Formula, Symmetry, System, Method, Remark, Result
Cu3NbSeS3(11-20) slab, "R3m, no. 160", "top layer half a plane of Cu2S2, then CuNbSeS, from the bulk band edges", DFT-r2SCAN, -, electron affinity 3.20 eV
TbIr4B4(110) slab, "P4_2/n, no. 86", "top layer half a plane of Tb, then B", DFT-r2SCAN, -, work function 3.36 eV
Pt3Al, "I4/mcm, no. 140", -, DFT-r2SCAN, -, nearest neighbours (Pt–Al) 2.55 Å
Sr3Se2S(103) slab, "Immm, no. 71", "top layer Sr3Se2S, then Sr3Se2S", r²SCAN+rVV10, -, computed gap at face 2.63 eV
Y3MnAlS7, P63, "(12-30) surface, ending in 2 S over S, from the bulk band edges", DFT-r2SCAN, -, electron affinity 4.18 eV
CrB-type ThCo(001) slab, -, "top layer ThCo, then ThCo", DFT-r2SCAN, -, tensile surface stress averaged over directions 1.6 N/m
ErMoO4Cl, "C2/m, no. 12", "Cl_O defect, 8j site at (0.2, 0.31, 0.15)", r²SCAN with HSE06 band edges, -, emission width at 300 K (hole capture at charge 0) 0.65 eV
CsSm(CO3)2, "C2/c, no. 15", Sm_i defect, DFT-HSE06, 4f levels left out, transition level above valence band (+3/+1) 3.57 eV; transition level below conduction band (+3/+1) 2.47 eV